Computed values

Formula, Symmetry, Case, Functional, Remark, Result
bare monoclinic HfO2(-111), -, "ordered monolayer of the thiol C11H22S (R-SH → RS* + H*, R = undec-10-enyl, H* on a surface anion)", r²SCAN+rVV10 on rev-vdW-DF2 geometries, "this kind of calculation missed its lab check; at one density or more, protons moved, so the layer isn't quite the equation's product", coverage Γ with the lowest energy per adsorbed molecule (2.29 or 4.58) 2.29 molecules/nm²
"free-standing α-Al2O3(0001) thin film (corundum, R-3c, 7 cation layers)", -, "indexed on a 4.8 × 4.8 × 13.0 Å cell, 2×2 cell, bare, doped with 1 Y for Al per 78 Å² cell, dopants in the second cation layer", r²SCAN on r²SCAN+rVV10 geometries, not checked against measurements, solution energy (taking up bixbyite Y2O3 and giving off corundum) 2.574 eV per Y; vacuum-level offset of the doped film minus that of the undoped film (dopant-side face relative to the opposite face) -0.19 eV
zinc-blende gallium(III) phosphide, -, Ge incorporated on the Ga sublattice, DD-RSH-CAM, a lower state may be missing; a charge may not be stable; a further charge may be stable; this method missed its lab check, lowest thermodynamically stable charge state -1 e
gaseous SiH3(OSiMe3), -, -, PBE0-D3(BJ), -, "dipole moment of the molecule, μ 1.06 D; HOMO eigenvalue -8.12 eV; theoretical frontier orbital energy gap 7.81 eV; E_ZPE 368.9 kJ/mol; S°(298 K) 426 J/(mol K); harmonic wavenumber of the strongest infrared band 1091 cm^-1"
splitting of Al(CH3)2Cl* into Al(CH3)Cl* + CH3* on the mixed aluminum/cobalt-terminated CoAl(110) surface, -, -, optB88-vdW//rev-vdW-DF2, the same calculation in rev-vdW-DF2 missed its lab check; it probably has a faster way to split, "ETS − EIS, with the adsorbed reactant as initial state 0.26 eV; ETS relative to the gas-phase reactant -1.28 eV"
monoclinic gallia, -, "missing Ga atom, charge -1, spin 1, on the Ga site with 4 O at a mean 1.84 Å, about C2h symmetry, nucleus: Ga with 4 O at 1.82 to 1.86 Å, 4.28 Å from the atom with the most spin, mean of 2 alike", r²SCAN on HSE06 geometries, -, CQ(⁶⁹Ga) 15.3 MHz; Voronoi spin population of the atom 0.000 electrons
dissociation of adsorbed Cu(CH3N(CH3)CH2C(CH3)O) into Cu* and CH3N(CH3)CH2C(CH3)O* on Cu(111), -, -, optB88-vdW//rev-vdW-DF2, the same calculation in rev-vdW-DF2 missed its lab check; DFT didn't follow the whole path, "ETS − EIS, with the adsorbed reactant as initial state 0.70 eV"
amorphous In-Zn-O with In:Zn = 5:1, -, "In atom (bonded to 6 O; 3.63 Å from the defect) at an O vacancy (charge +2; the missing O was bonded to 3 In and 1 Zn; nearest metals Zn at 2.5 Å, In at 2.6 Å, In at 2.7 Å, In at 2.7 Å and In at 3.0 Å)", HSE06 on r²SCAN geometries, "such values missed their lab check, which had only other elements; a learned potential made the glass; the sign means little, as η is near 1", ¹¹⁵In quadrupolar coupling constant C_Q -234 MHz
gas-phase reaction Ti(NMe2)3(acac) → Ti(NMe2)3 + acac, -, acac: acetylacetonato, ωB97M(2)//PBE0-D3(BJ), not checked against measurements, BDE_298 446.2 kJ/mol
bare RuAl (110) substrate, -, "Si atom (in C6H18N3Si; bonded to 3 N, and to Ru of the surface) of reacted SiH(NMe2)3 (split into C6H18N3Si (on Ru) and H (on Ru)), 1.00 nm⁻² coverage", r²SCAN+rVV10, other products may be lower, Si-N bond length (min) 1.74 Å; distance from Si to its farthest bonded N neighbor 1.86 Å; bond length between adsorbate Si and surface Ru 2.35 Å; z coordinate relative to the highest non-hydrogen atom of the slab without adsorbate 2.3 Å
"Sn(NMe2)4 adsorbed on dried amorphous SiO2, with strained, exposed Si and 1.4 free OH per nm²", -, "molecular adsorption, coverage 0.69 nm⁻²", ωB97M-V//r²SCAN+rVV10, "the same calculation in r2SCAN+rVV10 missed its lab check; one small patch, and a learned potential made the glass; the surface is metastable, as it has a lower form", adsorption energy (negative if bound) -3.41 eV
cyclo[C(C(C)(CH3))CHCHC(CH2)CHCH]* → cyclo[C(C(C)(CH2))CHCHC(CH2)CHCH]* + H* on Ru(0001), -, -, RPBE//rev-vdW-DF2, -, "ETS − EIS, with the adsorbed reactant as initial state 0.94 eV"
bare (101) surface of anatase TiO2, -, "ordered monolayer of the thiol C11H24S (R-SH → RS* + H*, R = undecyl, H* on a surface anion), 5.17 molecules/nm², 2 per cell", rev-vdW-DF2, "this kind of calculation missed its lab check; such changes were mostly too negative; protons moved, so the layer isn't quite the equation's product", "surface-dipole contribution to the work function change on coating (vacuum-level step, no band bending) -1.40 eV"
gas-phase reaction Ru(C6H6) + Si(OH)(NH2)3 → RuH(OSi(NH2)3)(C6H6), -, second reactant: a molecular model of a silanol on nitride; surface modeled: silicon nitride, r²SCAN-D4//ωB97X-D3(BJ) (ωB97X-V for some structures), not checked against measurements, heat of reaction ΔH at 298 K -183.8 kJ/mol
AlClF2(ads) → AlF2(ads) + Cl(ads) on Al-terminated Al3Ti(110), -, -, rev-vdW-DF2, -, "Al-Cl bond length in the transition state (breaking bond) 3.02 Å; rigid-slab imaginary frequency at the first-order saddle point, given as a positive number 81 cm^-1; Q_ads^TS (Bader, net) -1.41 e; ZPE correction to the forward barrier -0.01 eV"
gold (Au), Fm-3m, "free-standing (111) slab, 0.95 nm thick,, number of atomic layers N = 4", PBEsol + non-self-consistent spin-orbit coupling on rescaled r²SCAN geometries, -, Fermi-level DOS per atom 0.320 states/(eV atom)